Calculated properties

Within DFT (LDA), CdPbSe2 (space group R-3m) is found to have a volume of 24.8 Å³/atom.

Within EAM (force field), Mo2 W5 (space group Fmmm) (+0.75% biaxial strain in the (100) plane) is found to have an energy relative to the unstrained cell of 3.025 meV/atom and a mean in-plane stress, positive in tension of 4.060 GPa.

Within vdW-DF-cx, zinc silicon nitride (ZnSiN2) (space group P3m1) (+0.75% biaxial strain in the (0001) plane) (remark: without LO-TO splitting) is found to have a highest zone-center phonon of 987 cm-1.

Within PET-MAD-S 1.6 (machine-learned potential), PtZnSeTe (space group P4/mmm) (+2.4% uniaxial strain along [110], other dimensions held) is found to have an energy relative to the unstrained cell of 6.464 meV/atom and a uniaxial stress, positive in tension of 4.002 GPa.

Within DFT-r2SCAN, As2 Te3 Y4 (space group P-43m) (remark: doubtful: the gap is so narrow that the bands may be inverted) is found to have a hole mass (harmonic mean over directions) of 0.579 m_e.

SnGeS2 (space group P4mm) was studied in rev-vdW-DF2, where its lowest optical phonon at the zone centre (negative if imaginary) equals -66.48 cm⁻¹.

Within PET-OMAD-S (machine-learned potential), CSi3 (space group P3m1) is found to have a lowest optical phonon at the zone centre (negative if imaginary) of 166.2 cm⁻¹.

ordered GaP0.6As0.4 (space group R3m) (-2.25% biaxial strain in the (0001) plane, other dimensions held) was studied in vdW-DF2, where its energy relative to the unstrained cell equals 11.40 meV/atom and its mean in-plane stress, positive in tension equals -3.567 GPa.

Cu2 In1 La2 (space group P4/mbm) was studied in MACE-MPA-0 (machine-learned potential), where its formation energy equals -0.35 eV/atom.

Ni2 Pd1 (space group Immm) (+1% biaxial strain in the (010) plane) was studied in SevenNet-l3i5 (machine-learned potential), where its energy relative to the unstrained cell equals 0.841 meV/atom and its mean in-plane stress, positive in tension equals 1.029 GPa.

Al1 As4 Ga4 N1 (space group I-4m2) was studied in PBE0, where its calculated band gap equals 1.59 eV.

Tl2AlGaSSe3 (space group P3m1) was studied in PBE+D3(BJ), where its density equals 6.104 g/cm³, its mean distance to the nearest neighbour equals 2.558 Å, its lattice constant a equals 3.876 Å, its lattice constant c equals 16.19 Å and its mean distance from the Tl site to its 4 nearest neighbours equals 2.679 Å.

ordered WS0.75Se1.25 (space group Pm) was studied in GW (G₀W₀@PBE), where its calculated smallest direct gap equals 1.499 eV.

Within DFT-PBE, PbGe (space group P63mc) (remark: doubtful) is found to have a mean Fermi velocity of 4.441 10⁵ m/s.

Fe3 In1 O6 (space group R3) was studied in DFT-PBEsol (remark: doubtful), where its electron effective mass equals 3.82 m_e.

Zn4SiS6 (space group Cc) was studied in mBJ, where its electron effective mass equals 0.35 m_e.